Formula; Space group; System; Method; Remark; Result
amorphous multicomponent oxide with In, Ga and Zn cations in a mole ratio of 1:1:4; -; "O atom (neighbours Zn at 1.95 Å (which has 4 O), In at 2.11 Å (5 O), In at 2.18 Å (5 O), Zn at 2.21 Å (5 O); 2.82 Å from the defect) at an O vacancy (charge +2; the missing O was bonded to 1 In and 3 Zn; nearest metals Zn at 2.4 Å, Zn at 2.4 Å, Zn at 2.4 Å, In at 2.6 Å and Zn at 3.1 Å), 1 eV line broadening, absolute energy scale set by the measured peak of ZnO"; LAK with a full core hole on r2SCAN geometries; "not checked against measurements; a learned potential made the glass; includes a lasting rearrangement of the glass"; "O K-edge XANES peak height (absolute cross section, peak 1 of 5) 0.74 Mb; σ_abs at O K-edge peak 2 of 5 0.84 Mb; O K-edge NEXAFS cross section at the 3rd of 5 maxima 0.85 Mb; O K-edge XAS intensity at the top of peak 4 of 5 (as a cross section) 0.44 Mb; O K-edge XAS intensity at the top of peak 5 of 5 (as a cross section) 0.34 Mb"
polar o-HfO2 with 3.12% of the cations replaced by Mg and 1.56% of the O sites left vacant as compensation; -; (111)-oriented film at +3% epitaxial strain, biaxial, one Hf31MgO63 special quasirandom structure, uniform switching in which polar layers become spacers and vice versa; GGA-PBEsol; "not checked against measurements; another path to the same state is lower"; ΔE_sw (switching barrier) 45.7 meV per formula unit
CH3C* → CH3* + C* on Al/Rh-terminated RhAl(110); -; -; harmonic transition-state theory on RPBE//rev-vdW-DF2; -; "log10 of the forward rate constant in s⁻¹ at 200 °C -11.2; log10 of the forward rate constant in s⁻¹ at 300 °C -7.1; log10 of the forward rate constant in s⁻¹ at 400 °C -4.2; log10 of the backward rate constant in site⁻¹ s⁻¹ at 300 °C and unit coverages 6.6"
polar Pca2₁ orthorhombic HfO2; -; (101) film, ε_biax = -2%, homogeneous ferroelectric switching, layer-swapping path (polar to spacer, spacer to polar); HSE06 on r2SCAN+rVV10 geometries; "not checked against measurements; may be too low, as this method's own top may lie elsewhere"; ΔE_sw (switching barrier) 20.2 meV per formula unit
RhCp adsorbed on Rh(111); -; -; rev-vdW-DF2; -; "net QTAIM charge on the adsorbate 0.26 e; work function change upon adsorption at one adsorbate per 1.01 nm² -1.00 eV; highest-frequency harmonic mode of the adsorbate 3160 1/cm"
4H-SiC; -; Sn replacing C (SnC), 4H, hexagonal carbon site, +2 charge state, defect density 1e20 cm⁻³, electron-phonon scattering neglected, isotropic average; PBEsol (partly with r2SCAN force constants) + T-matrix and Boltzmann transport; "the same calculation in r2SCAN missed its lab check on dopants that give free carriers; the defect's scattering is probably a little low; rough, as its electronic state depends on the k-points; the force constants are rough; sensitive to a small gap between the defect's levels"; "lattice thermal conductivity at room temperature with a boundary scattering length of 20 nm 21.1 W/(m·K); lattice thermal conductivity at room temperature with a boundary scattering length of 100 nm 38.2 W/(m·K); lattice thermal conductivity at room temperature with a boundary scattering length of 1000 nm 53.3 W/(m·K)"
Si4O5N2 on Si(001); -; Si dangling bond (backed by three Si, a model of the Pb1 centre) near the interface, 1.0 Å into the Si from interface 2, total charge 0, reaction: Si• + H2O → Si-OH + H; r²SCAN; "one path at one site in one model; the bonds that change differ from those named; the released atom ends up bonded, not free; not checked against measurements"; "energy of the transition state with respect to the neutral dangling bond plus free H2O 1.07 eV; E_FS relative to neutral DB + H2O(g) 0.54 eV"
reaction Ru(acac)3* → Ru(CH3C(O)CC(CH3)O)(acac)2* + H* on Ru/Si-terminated CsCl-type RuSi(110); -; acac: acetylacetonate; RPBE//rev-vdW-DF2; this method puts whole depositions too far uphill; Δ_rE for separately adsorbed species -0.96 eV
monoclinic ZrO2; P21/c; C on O's site next to interstitial H, charge +3, at a 3-fold site of O, C1 symmetry, local vibrational mode: the 4th highest of 5, mainly a stretch of O-C; r²SCAN; its lab check passed, but had no case like this; "harmonic isotopic shift Δν relative to ¹²C on ¹³C labeling of the defect's C atom -22.2 1/cm; Δω_harm (¹⁶O → ¹⁸O at an O site 1.44 Å from the defect C) -18.0 1/cm"
low-density a-InGaZnO4 model with ρ = 5.53 g·cm⁻³; -; "Ga atom (bonded to 4 O and 1 H; to 5 O without the defect; 1.71 Å from the defect) at an O vacancy holding one H (charge -1; as H on metal; the missing O was bonded to 1 In, 1 Ga and 2 Zn; nearest metals Zn at 1.9 Å, Ga at 1.9 Å, In at 2.3 Å, Zn at 2.4 Å and Ga at 3.5 Å)"; r²SCAN; "such values missed their lab check; a learned potential made the glass; it may ionize in a larger cell; metals trap two of the electrons, and in HSE06 such forms are almost never as stable as charge +1"; "⁷¹Ga quadrupolar coupling constant C_Q -11.6 MHz; asymmetry parameter of the nuclear quadrupole interaction 0.73"
CHCC(CH)CHC(ads) → CHCCHC(ads) + CHC(ads) on Ru(10-15); -; -; harmonic transition-state theory on RPBE//rev-vdW-DF2; -; "log10 of the forward rate constant in s⁻¹ at 200 °C 9.4; log10 of the forward rate constant in s⁻¹ at 300 °C 10.1; log10 of the forward rate constant in s⁻¹ at 400 °C 10.6; log10 of the backward rate constant in site⁻¹ s⁻¹ at 300 °C and unit coverages 0.9"
ZnNiSb; F-43m; -; r²SCAN; not checked against measurements; ρ₀ × λ, isotropic constant electron mean free path 9.85 ×10⁻¹⁶ Ω m²